First-principles data

1. am-InGaZnO$_{4}$, Zn atom (bonded to 4 O; 3.91 Å from the defect) at an O vacancy (charge +2; the missing O was bonded to 2 Ga and 1 Zn; nearest metals Ga at 1.6 Å, Zn at 1.9 Å, Zn at 2.5 Å, Ga at 2.8 Å and Zn at 3.1 Å): r2SCAN (remark: not checked against measurements; a learned potential made the glass; includes a lasting rearrangement of the glass; without the cell's charged background, about 0.2 eV higher per unit of positive charge; with the core hole its sign may differ) initial-state Zn 1s core-level shift (CLS) from the mean Zn binding energy in the defect-free film 0.02 eV, ΔE$_{B}$(Zn 1s, initial state) with respect to the same site in the defect-free cell 0.15 eV
2. amorphous In-Zn oxide (In:Zn = 1:3), Zn atom (bonded to 4 O; 2.58 Å from the defect) at an O vacancy (charge +2; the missing O was bonded to 2 In and 2 Zn; nearest metals In at 2.1 Å, Zn at 2.6 Å, Zn at 2.6 Å, In at 2.7 Å and Zn at 3.2 Å): r2SCAN (remark: not checked against measurements; a learned potential made the glass; includes a lasting rearrangement of the glass; without the cell's charged background, about 0.2 eV higher per unit of positive charge; with the core hole its sign may differ) initial-state Zn 1s core-level shift (CLS) from the mean Zn binding energy in the defect-free film 0.10 eV, ΔE$_{B}$(Zn 1s, initial state) with respect to the same site in the defect-free cell 0.36 eV
3. a-In-Zn-O (cation ratio In:Zn = 1:1), Zn atom (bonded to 4 O; 2.07 Å from the defect) at an O vacancy (charge +2; the missing O was bonded to 3 In and 1 Zn; nearest metals Zn at 2.1 Å, In at 2.4 Å, In at 2.6 Å, In at 2.7 Å and Zn at 2.8 Å): r2SCAN (remark: not checked against measurements; a learned potential made the glass; without the cell's charged background, about 0.2 eV higher per unit of positive charge; with the core hole its sign may differ) initial-state Zn 1s core-level shift (CLS) from the mean Zn binding energy in the defect-free film 0.07 eV, ΔE$_{B}$(Zn 1s, initial state) with respect to the same site in the defect-free cell 0.28 eV
4. a-InGaZnO (In:Ga:Zn = 2:1:2), Zn atom (bonded to 4 O; 3.86 Å from the defect) at an O vacancy holding one H (charge +1; as H on metal; the missing O was bonded to 3 In and 1 Ga; nearest metals Ga at 1.8 Å, In at 2.4 Å, In at 2.5 Å, In at 2.5 Å and Ga at 3.6 Å): r2SCAN (remark: not checked against measurements; a learned potential made the glass; without the cell's charged background, about 0.2 eV higher per unit of positive charge; with the core hole its sign may differ) initial-state Zn 1s core-level shift (CLS) from the mean Zn binding energy in the defect-free film 0.39 eV, ΔE$_{B}$(Zn 1s, initial state) with respect to the same site in the defect-free cell 0.06 eV
5. a-InGaZnO (In:Ga:Zn = 5:1:6), Zn atom (bonded to 4 O; 2.94 Å from the defect) at interstitial H (charge -1; as a hydroxyl; nearest metals Zn at 2.4 Å, Zn at 2.5 Å, In at 2.5 Å, Zn at 2.5 Å and In at 2.9 Å): r2SCAN (remark: not checked against measurements; a learned potential made the glass; metals trap two of the electrons, and in HSE06 such forms are almost never as stable as charge +1; includes a lasting rearrangement of the glass; without the cell's charged background, about 0.2 eV higher per unit of positive charge; with the core hole its sign may differ) initial-state Zn 1s core-level shift (CLS) from the mean Zn binding energy in the defect-free film 0.01 eV, ΔE$_{B}$(Zn 1s, initial state) with respect to the same site in the defect-free cell 0.03 eV